Simulation summary

Calculations on the (0 0 1) surface of Ca₄Ag₃Zn in Pmm2 with r2SCAN yield an Ead of O using r²SCAN of -1.571 eV, an OOH adsorption energy using the regularized-restored SCAN (r²SCAN) functional of 1.34 eV and a r²SCAN adsorption energy difference ΔE_O − ΔE_OOH of -2.91 eV.